h-BN [P63/mmc], C on B's site next to a vacancy of N, at the measured lattice, charge +1, spin 1/2, about C2v symmetry
functional: DD-PBE0 on HSE06 geometries
total spin population on the B atoms: 0.35 electrons
total spin population on the C atoms: 0.58 electrons
total spin population on the N atoms: 0.07 electrons